First-principles data

According to DFT (PBEsol), a (001) slab of Mn₂Fe₃ [C2/m] (8.8 Å film) has a mean distance to the closest neighbouring atom of 2.391 angstrom, a film thickness (nucleus to nucleus) of 8.015 angstrom and a smallest interatomic separation of 2.363 angstrom. At the DFT (PBEsol) level, a (110) film of BN (about 8 Å thick, with Ga for the outermost B) shows a mean distance to the closest neighbouring atom of 1.609 angstrom, a geometric thickness (center to center of the outermost atoms) of 7.069 angstrom and a first-neighbor distance from a substitutional site to the film's host atoms of 1.893 angstrom. According to r2SCAN meta-GGA, a (11-20) slab of Cd₂HgS₂Te [P3m1] (4.3 Å film) has a mean distance to the closest neighbouring atom of 2.525 angstrom, a film thickness (nucleus to nucleus) of 3.218 angstrom and a smallest interatomic separation of 2.467 angstrom. According to rev-vdW-DF2, a sheet of 2H-WTe2 [P63/mmc] (1 layer) has a mean distance to the closest neighbouring atom of 2.735 angstrom, a geometric thickness (center to center of the outermost atoms) of 3.636 angstrom and a lattice parameter along the a axis of 3.538 angstrom. At the DFT (PBE) level, a (010) slab of MoPt2-type VNi₂ (8.9 Å film) shows a mean distance to the closest neighbouring atom of 2.491 angstrom, a film thickness (nucleus to nucleus) of 7.133 angstrom and a smallest interatomic separation of 2.456 angstrom. At the DFT (PBEsol) level, a (0001) slab of hcp Cu [P6₃/mmc] (12.3 Å film) shows a mean distance to the closest neighbouring atom of 2.523 angstrom, a film thickness (nucleus to nucleus) of 10.30 angstrom and a smallest interatomic separation of 2.520 angstrom. At the DFT (PBEsol) level, a (100) slab of In₄AlP₄Sb [I-4] (14.0 Å film) shows a mean distance to the closest neighbouring atom of 2.491 angstrom, a film thickness (nucleus to nucleus) of 13.26 angstrom and a smallest interatomic separation of 2.266 angstrom. At the DFT (PBE) level, a (111) slab of NbZn₃ (about 9 Å thick, with Ir for the outermost Zn) shows a mean distance to the closest neighbouring atom of 2.661 angstrom, a geometric thickness (center to center of the outermost atoms) of 6.819 angstrom and a first-neighbor distance from a substitutional site to the film's host atoms of 2.584 angstrom. At the DFT (PBE) level, a (11-20) slab of Ga₅As₄Sb [R3m] (4.1 Å film) shows a mean distance to the closest neighbouring atom of 2.456 angstrom, a film thickness (nucleus to nucleus) of 3.041 angstrom and a smallest interatomic separation of 2.429 angstrom. At the DFT (PBE) level, a (10-11) slab of rhombohedral Sb [R-3m] (10.8 Å film) shows a mean distance to the closest neighbouring atom of 2.966 angstrom, a film thickness (nucleus to nucleus) of 8.960 angstrom and a smallest interatomic separation of 2.960 angstrom. At the DFT (PBE) level, a (111) slab of L12 FePd₃ [Pm-3m] (6.7 Å film) shows a mean distance to the closest neighbouring atom of 2.684 angstrom, a film thickness (nucleus to nucleus) of 4.480 angstrom and a smallest interatomic separation of 2.644 angstrom. According to PBE+D3(BJ), an atomically thin sheet of SbGaSe₂Te [C2/m] (2 layers) has a mean distance to the closest neighbouring atom of 2.596 angstrom, a geometric thickness (center to center of the outermost atoms) of 18.22 angstrom and an avg. interlayer spacing of 10.54 angstrom. At the DFT-LDA level, the (110) surface of HfW2CrN2 [P4mm] (6.4 Å film) (remark: doubtful) shows a mean distance to the closest neighbouring atom of 2.058 angstrom, a film thickness (nucleus to nucleus) of 4.710 angstrom and a smallest interatomic separation of 1.900 angstrom. According to DFT (PBEsol), a (110) slab of CsCl-type HfRu (9.1 Å film) has a mean distance to the closest neighbouring atom of 2.701 angstrom, a film thickness (nucleus to nucleus) of 6.793 angstrom and a smallest interatomic separation of 2.636 angstrom. According to r2SCAN+D3(BJ), an atomically thin sheet of 4H-PbI₂ [P6₃mc] (2 layers) has a mean distance to the closest neighbouring atom of 3.244 angstrom, a geometric thickness (center to center of the outermost atoms) of 10.86 angstrom and an avg. interlayer spacing of 7.105 angstrom. At the DFT (PBE) level, the (001) surface of thenardite (Na2SO4) [Fddd] (6.2 Å film) shows a mean distance to the closest neighbouring atom of 1.742 angstrom, a film thickness (nucleus to nucleus) of 4.887 angstrom and a smallest interatomic separation of 1.495 angstrom. According to rev-vdW-DF2, an atomically thin sheet of PbSi₃C₃Sn [P3m1] (1 layer) has a mean distance to the closest neighbouring atom of 2.062 angstrom, a geometric thickness (center to center of the outermost atoms) of 10.68 angstrom and a lattice parameter along the a axis of 3.139 angstrom. According to DFT (PBEsol), the (010) surface of AgGaAsBr [Cc] (12.5 Å film) has a mean distance to the closest neighbouring atom of 2.473 angstrom, a film thickness (nucleus to nucleus) of 11.14 angstrom and a smallest interatomic separation of 2.393 angstrom. At the DFT (PBEsol) level, a (11-20) slab of Fe₃Ge₂ [P-6m2] (7.9 Å film) shows a mean distance to the closest neighbouring atom of 2.352 angstrom, a film thickness (nucleus to nucleus) of 6.362 angstrom and a smallest interatomic separation of 2.258 angstrom. According to rev-vdW-DF2, an atomically thin sheet of B₂CTe [P3m1] (5 layers) (remark: doubtful: differences from other cells or methods may come from unequal k-meshes, smearings or other settings) has a mean distance to the closest neighbouring atom of 1.805 angstrom, a geometric thickness (center to center of the outermost atoms) of 28.17 angstrom and an avg. interlayer spacing of 6.263 angstrom. At the DFT (PBEsol) level, the (110) surface of LaIrP [I41md] (7.3 Å film) shows a mean distance to the closest neighbouring atom of 2.520 angstrom, a film thickness (nucleus to nucleus) of 5.668 angstrom and a smallest interatomic separation of 2.260 angstrom. At the DFT (PBEsol) level, the (100) surface of BaFe2PAs [I4mm] (3.8 Å film) (remark: doubtful) shows a mean distance to the closest neighbouring atom of 2.386 angstrom, a film thickness (nucleus to nucleus) of 3.095 angstrom and a smallest interatomic separation of 2.103 angstrom. According to DFT (PBEsol), a (110) slab of Hf₃TiC₄ [P4/mmm] (11.4 Å film) has a mean distance to the closest neighbouring atom of 2.207 angstrom, a film thickness (nucleus to nucleus) of 9.211 angstrom and a smallest interatomic separation of 2.079 angstrom. At the DFT (PBE) level, a (110) slab of chalcopyrite CuAlS₂ [I-42d] (7.6 Å film) shows a mean distance to the closest neighbouring atom of 2.240 angstrom, a film thickness (nucleus to nucleus) of 6.398 angstrom and a smallest interatomic separation of 2.174 angstrom. At the DFT (PBE) level, an atomically thin sheet of HfZrSeS₃O₂ shows a mean distance to the closest neighbouring atom of 2.118 angstrom, a geometric thickness (center to center of the outermost atoms) of 6.280 angstrom, a lattice parameter along the a axis of 3.529 angstrom, a b of 5.035 angstrom, a nearest-neighbor distance averaged over S atoms of 2.326 angstrom and a nearest-neighbor distance averaged over O atoms of 1.826 angstrom. According to PBE+D3(BJ), an atomically thin sheet of TiSnS₂Se₂ [Pm] (3 layers) has a mean distance to the closest neighbouring atom of 2.505 angstrom, a geometric thickness (center to center of the outermost atoms) of 14.86 angstrom and an avg. interlayer spacing of 5.920 angstrom. At the DFT (PBE) level, a (110) slab of β1-NiZn (11.5 Å film) shows a mean distance to the closest neighbouring atom of 2.492 angstrom, a film thickness (nucleus to nucleus) of 9.750 angstrom and a smallest interatomic separation of 2.439 angstrom. At the r2SCAN meta-GGA level, a (100) slab of TaPt₃ [Pmmn] (4.6 Å film) shows a mean distance to the closest neighbouring atom of 2.613 angstrom, a film thickness (nucleus to nucleus) of 2.592 angstrom and a smallest interatomic separation of 2.605 angstrom. According to DFT (PBEsol), a (0001) slab of beta-Ge₃N₄ (6.2 Å film) has a mean distance to the closest neighbouring atom of 1.799 angstrom, a film thickness (nucleus to nucleus) of 5.309 angstrom and a smallest interatomic separation of 1.751 angstrom. At the DFT (PBEsol) level, the (10-10) surface of ZrV2N3 [P-3m1] (5.2 Å film) shows a mean distance to the closest neighbouring atom of 1.901 angstrom, a film thickness (nucleus to nucleus) of 4.170 angstrom and a smallest interatomic separation of 1.847 angstrom. At the DFT (PBE) level, a (001) slab of In₂MoO₆ [P4₂/mnm] (14.4 Å film) shows a mean distance to the closest neighbouring atom of 1.976 angstrom, a film thickness (nucleus to nucleus) of 12.50 angstrom and a smallest interatomic separation of 1.891 angstrom. At the DFT (PBE) level, a (110) slab of FeSbO₄ (about 7 Å thick (on the ordered crystal's own axes), with Se for the outermost O) shows a mean distance to the closest neighbouring atom of 2.053 angstrom, a geometric thickness (center to center of the outermost atoms) of 9.146 angstrom and a first-neighbor distance from a substitutional site to the film's host atoms of 2.368 angstrom.